low-density amorphous structure of InGaZnO₄ at 5.53 grams per cubic centimetre, O atom (of a hydroxyl; neighbours In at 2.20 Å (which has 4 O), In at 2.38 Å (6 O), In at 2.50 Å (5 O); H at 0.982 Å; 0.98 Å from the defect) at interstitial H (charge -1; as a hydroxyl; nearest metals Ga at 2.4 Å, In at 2.6 Å, In at 2.8 Å, Ga at 2.8 Å and In at 2.8 Å)
functional: LAK on r²SCAN geometries
remark: such values missed their lab check; a learned potential made the glass; the structure isn't a minimum in HSE06; metals trap two of the electrons, and in HSE06 such forms are almost never as stable as charge +1; includes a lasting rearrangement of the glass
¹⁷O quadrupole coupling constant (C_Q): -5.25 MHz
η_Q: 0.59